When a Zn atom (bonded to 3 O; to 4 O without the defect; 2.49 Å from the defect) at an O vacancy (charge +2; the missing O was bonded to 1 Ga and 3 Zn; nearest metals Zn at 2.5 Å, Zn at 2.7 Å, Zn at 2.8 Å, Zn at 2.9 Å and Ga at 3.0 Å) in non-crystalline Ga-Zn oxide of metal composition Ga:Zn = 1:2 is calculated with r2SCAN (remark: such values missed their lab check; a learned potential made the glass; includes a lasting rearrangement of the glass), the ⁶⁷Zn quadrupolar coupling constant C_Q is 58.5 MHz and the asymmetry ηQ of the quadrupole coupling tensor is 0.20.
When a Ta substitutional on In (Ta_In) in ordered In0.5Al0.5P [P-4m2, tetragonal] (using elemental reference phases for the atomic chemical potentials) is calculated with rev-vdW-DF2 with HSE06 band edges (remark: not checked against measurements), the defect formation energy with EF halfway between the VBM and CBM is 1.67 eV and the most stable charge state with the Fermi level at midgap is 1 e.
We ran r2SCAN+rVV10 on the band of the O-H stretch of OH bonded to Ir and Si (one mode per cell) at the reacting site after the step O-H* + Ir(EtCp)(cod) → O-Ir(cod)* + EtCpH (cod = 1,5-cyclooctadiene) on alpha-cristobalite SiO2 (101) surface carrying 4.9 × 10¹⁴ single silanols/cm² (slab model with a cell area of 1.6 nm²) (remark: the product may have lower forms) and found that its mean length of the bonds involved in the stretch is 0.966 Å and its axial component of the bond's Cartesian interatomic force constant is 47.5 eV/Å².
When an As vacancy close to the interface between Al2O3 and the As-terminated In0.5Ga0.5As(001) surface (at a depth of 1.1 Å in In0.5Ga0.5As, measured from interface 1 between its upper As-terminated (001) face and Al2O3) is calculated with HSE06 (remark: one site in one model; shallow levels aren't counted), the equilibrium trap charge state with the Fermi level at Ev of In0.5Ga0.5As is 3 e and the stable defect charge state at EF = EC of In0.5Ga0.5As is 1 e.
We ran binary-encounter-Bethe (BEB) theory on Hartree-Fock orbitals with an ωB97M-V threshold on gaseous Cu(acac)(thf) (name: (acetylacetonato)(tetrahydrofuran)copper) (remark: not checked against measurements; its ionization threshold is unsure) and found that its total ionisation cross section σ_ion for 50 eV electrons is 24.9 Å², its total ionisation cross section σ_ion for 70 eV electrons is 27.5 Å², its total ionisation cross section σ_ion for 100 eV electrons is 27.9 Å², its total ionisation cross section σ_ion for 200 eV electrons is 23.8 Å², its total ionisation cross section σ_ion for 500 eV electrons is 15.0 Å² and its total ionisation cross section σ_ion for 1000 eV electrons is 9.38 Å².
When initially clean α-Al2O3(1-102) after 1:2 replacement of oxygen by bromine (4.1 O nm⁻² replaced) (in-plane supercell area: 1.22 nm2) is calculated with r2SCAN+rVV10 (remark: a rebuilt layer, which a real surface needn't reach), the mean Bader charge before the modification, lifted surface Al bonded to 2 Br of the added atoms is 2.58 e and the mean Bader charge of lifted surface Al bonded to 2 Br from the added atoms, after modification is 2.50 e.
We ran DD-r2SCAN on the H–O complex (H_i–O_i) in β-gallium oxide [C2/m, monoclinic] (total magnetic moment 1 μB for q = +2 and 0 μB for q = +1) (remark: the pair isn't bound at some charges; such barriers missed their lab check, and real ones can be far lower) and found that its classical barrier to electron trapping by the defect in charge state +2, from configuration-coordinate curves is 0.66 eV and its Marcus barrier for conduction-band electron capture by the +2 charge state is 0.77 eV.
When a Si atom (in SiH3; bonded to 3 H, and to N of the surface) of the adsorbed product of the step SiH3(NiPr2) → SiH3* + NiPr2* on clean AlN(10-10) slab (areal coverage of 1.08 per square nanometer) is calculated with HSE06 ΔSCF on r2SCAN+rVV10 geometries (remark: not checked against measurements; the product may have lower forms), the chemical shift of the silicon 2p3/2 binding energy relative to silicon bound to 3 H and N in SiH3(NiPr2) vapour is -0.07 eV.
When F on O's site next to a vacancy of N in Si2N2O [Cmc21] (charge -1, C1 symmetry) is calculated with HSE06 at r2SCAN's lattice, the fluorine–silicon bond distance in the defect center is 1.671 Å.
When the pre-reaction adduct of Nb(N(CH3)2)5 and N2H4 on the gas-phase protolysis path yielding Nb(N(CH3)2)4(NH2NH) + HN(CH3)2 (multiplicity: singlet) is calculated with PW6B95-D3(BJ)//ωB97X-D3(BJ) (remark: not checked against measurements), the H − H(separated reactants) at 298 K is -43.4 kJ/mol.
We ran r2SCAN+rVV10 on r2SCAN geometries on the recoil ejection of O from the surface of O-modified W(110) (14.2 O nm⁻² added to the bare surface) (momentum imparted along the outward normal to the topmost atom, O, held to the surface by 3 O-W bonds, 0.85 nm² surface cell at 0 K) (remark: the same calculation in r2SCAN missed its lab check on differences between elements' cohesive energies) and found that its rigid dissociation energy for loss of neutral O (no atoms relaxed) is 6.89 eV.
When Ge-Ge scission by NH2O⁻(aq) (Ge model cluster: Ge(OH)3-GeH3) (with 3 extra explicit water molecules and 1 M etchant, via an associative route) is calculated with ωB97M-V/SMD//B3LYP-D4 (remark: this method missed its lab check; the change with temperature is unreliable; ωB97M-V's barriers for Ge and SiGe are far above those from measured etch rates), the Gibbs free energy barrier at 80 °C (largest rise from the reactants or any preceding minimum) is 89.7 kJ/mol and the log₁₀(k_TST/s⁻¹) per bond (80 °C, [etchant] = 1 M) is -0.4.
We ran r2SCAN on HSE06 geometries on the Ta–Zn complex (Ta_Sn–Zn_Sn) in cassiterite (tin dioxide) (charge 0, spin 1/2, about Cs symmetry, nucleus: O with 2 Sn at 2.14 to 2.17 Å and 1 Zn at 2.27 Å, with the most spin) and found that its CQ(¹⁷O) is -11.4 MHz and its ∫(ρ↑ − ρ↓) dV over the atom's Voronoi cell is 0.796 electrons.
We ran optB88-vdW//rev-vdW-DF2 on HCOOH(a) → HCO(a) + OH(a) on Mo(321) precovered with 3.6 × 10¹⁴ N(CH3)2/cm² (periodic surface cell of 1.11 square nanometres) (remark: the same calculation in rev-vdW-DF2 missed its lab check on clean surfaces' barriers; only an estimate, as no saddle converged) and found that its reaction barrier measured from the adsorbed reactant is 0.12 eV, its reverse reaction barrier with respect to separately adsorbed products is 1.76 eV and its change in apparent activation energy relative to the clean surface, both measured from the gas phase is 0.14 eV.
We ran HSE06+D3(BJ)//r2SCAN+rVV10 on a 6-atom Ta nanocluster on a bare rutile TiO2(110) support (no reaction with the surface) (remark: the same calculation in r2SCAN+rVV10 missed its lab check; rests on an intact structure that is metastable against reacting with the surface; the program warned about an electronic state; depends on the slab's thickness) and found that its heaped or upright minus flat-lying energy difference is -2.22 eV.
We ran r2SCAN with a full core hole on an O atom (neighbours Ga at 1.83 Å (which has 4 O), Zn at 1.92 Å (4 O), Zn at 2.00 Å (3 O); 3.23 Å from the defect) at an O vacancy (charge 0; the missing O was bonded to 4 Zn; nearest metals Zn at 1.8 Å, Zn at 1.8 Å, Zn at 1.9 Å, Zn at 3.0 Å and Ga at 3.3 Å) in non-crystalline Ga-Zn oxide of metal composition Ga:Zn = 1:1 (remark: such values missed their lab check; a learned potential made the glass) and found that its chemical shift of the O K absorption edge onset vs. the same atom with the defect absent is -0.70 eV and its O K-edge absorption centroid shift relative to the same atom without the defect is 0.04 eV.
When an ordered monolayer of the silanetriol C12H25F3O3Si (O-H* + R-Si(OH)3 → O-Si(OH)2R* + H2O, R = 12,12,12-trifluorododecyl) on β-Si3N4(0001) with 6.0 OH and 6.0 NH per nm² (4 molecules per nm², 2 per cell) is calculated with BEEF-vdW on rev-vdW-DF2 geometries (remark: this kind of calculation missed its lab check; such changes were mostly too negative; the silanes aren't cross-linked), the work function shift ΔΦ on coating (vacuum-level step, excluding band bending) is 0.70 eV.
We ran ωB97M-V/SMD//B3LYP-D4 on aqueous Si-Sn scission with F⁻ as the etching species (SiH2(OH)-SnH3 cluster for SiGeSn) (with 3 extra explicit water molecules and 1 M etchant, via an associative route) (remark: this method missed its lab check; rough, as its top isn't a saddle) and found that its Gibbs free energy barrier at 25 °C (largest rise from the reactants or any preceding minimum) is 35.0 kJ/mol, its log₁₀(k_TST/s⁻¹) per bond (25 °C, [etchant] = 1 M) is 6.7 and its log10 of the bimolecular Eyring rate constant per bond (L mol⁻¹ s⁻¹, 25 °C, dilute limit) is 6.7.
When a lone Pd adatom at a step of Cu(100) whose edge runs along a close-packed row is calculated with transition-state theory on r2SCAN+rVV10 (remark: this method missed its lab check on barriers), the hop frequency per pathway for crossing the descending step at 25 °C is 7.6e-09 s⁻¹, the hop frequency per pathway for crossing the descending step at 100 °C is 0.00011 s⁻¹, the hop frequency per pathway for crossing the descending step at 250 °C is 5.7 s⁻¹ and the hop frequency per pathway for crossing the descending step at 400 °C is 2400 s⁻¹.
When the aqueous conversion of [Ge(H3SiO4)(H2O)3]⁺ (seesaw, singlet, ligand bound by 1 O, protonated at O ×3) to [Ge(H3SiO4)(H2O)2]⁺ (trigonal pyramidal, singlet, ligand bound by 1 O, protonated at O ×3) (balanced by liquid water; ligand, in any protonation state: silicate) is calculated with PBE0-D3(BJ)/SMD//B3LYP-D4 with no outer waters (remark: not checked against measurements), the Gibbs energy change under standard-state conditions at 25 °C is -5.7 kJ/mol.
When the vapor-phase ligand metathesis of ZrF4 with SiCl4 giving ZrClF3 and SiCl3F is calculated with PBE0-D3(BJ)//ωB97X-D3(BJ) (remark: not checked against measurements; part of the path wasn't followed, so the barrier may be higher), the enthalpy change from the separated reactants to the singlet activated complex at 298 K is 51.2 kJ/mol.
We ran r2SCAN on r2SCAN+rVV10 geometries on a Sn atom (in ClSn; bonded to Cl, and to Ta of the surface) of reacted SnCl4 (split into Cl2Sn (on Ta) and 2 × Cl (on Ta)) on structurally distorted (100)-oriented cubic TaN with a bare surface (areal coverage of 0.65 per square nanometer) (remark: the thin slab distorts; the surface is metastable, as it has a lower form; other products may be lower) and found that its initial-state Bader charge of Sn (no core hole) is 0.64 e, its q_Bader(Sn) with the core hole (hole charge included) is 0.57 e and its Bader electrons gained by the adsorbate upon core-hole creation (overestimates the charge transfer) is 0.97.
When the reaction SiH3N(CH3)2* → SiH2N(CH3)2* + H* on Si-terminated CoSi2(111) precovered with 3.4 (EtCp) per nm² (1.49 nm² cell) is calculated with optB88-vdW//rev-vdW-DF2 (remark: the same calculation in rev-vdW-DF2 missed its lab check on clean surfaces' barriers; the layer has a lower arrangement that the search missed; the barrier may be too high, as the path starts above the reactants' lowest state; the clean surface was searched harder than the layer; it binds differently on the clean surface; the clean surface's cell may differ in width; the clean surface's value is doubtful), the change in apparent activation energy relative to the clean surface, both measured from the gas phase is 1.84 eV.
We ran r2SCAN on the Ga–Te complex (Ga_As–Te_As) in gallium arsenide (GaAs) (charge -1, atom: Ga with 4 Ga at 2.35 to 2.36 Å, part of the defect) and found that its ground-state partial charge on gallium from Bader analysis is -0.05 e and its Bader charge difference Δq of Ga (defective minus pristine crystal) is -0.72 e.